DFT results

DFT-PBEsol gives the (110) Ti₂GeSi₃ surface (C222₁, No. 20) (11.9 Å thick film) an average nearest-neighbor distance of 2.519 Å, a z_max − z_min of the slab's atomic positions of 10.95 Å and a minimum interatomic distance of 2.475 Å.
DFT-r2SCAN predicts that the (001) Al surface (Fm-3m, No. 225) (4.0 Å thick film) has an average nearest-neighbor distance of 2.824 Å, a z_max − z_min of the slab's atomic positions of 2.029 Å and a minimum interatomic distance of 2.824 Å.
DFT (LDA) gives the (10-10) W₂Mo surface (P-3m1, No. 164) (7.7 Å thick film) an average nearest-neighbor distance of 2.564 Å, a z_max − z_min of the slab's atomic positions of 6.047 Å and a minimum interatomic distance of 2.532 Å.
DFT-PBEsol predicts that the (0001) hcp Cu surface (P6₃/mmc, No. 194) (4.1 Å thick film) has an average nearest-neighbor distance of 2.505 Å, a z_max − z_min of the slab's atomic positions of 2.038 Å and a minimum interatomic distance of 2.505 Å.